DFT results

Formula  Space group  Theory  Formation energy from the elements [eV/atom]
Co$_{3}$RuBe$_{4}$  Fmm2, #42  r²SCAN  -0.17
Tl$_{2}$Si$_{2}$O$_{5}$  Pbcn, #60  r²SCAN  -2.28
Rb$_{3}$NaEr$_{2}$(IO$_{3}$)F$_{9}$  R3m, #160  r²SCAN  -3.07
MgNi$_{3}$B$_{2}$  P6/mmm, #191  r²SCAN  -0.31
SnBrF  Pnma  r²SCAN  -1.64
CdIr2Se4  Fd-3m  r²SCAN  -0.48
CaPr$_{3}$Ni$_{4}$  P-6m2, #187  r²SCAN  -0.21
HfSe2  R-3m  rev-vdW-DF2  -1.33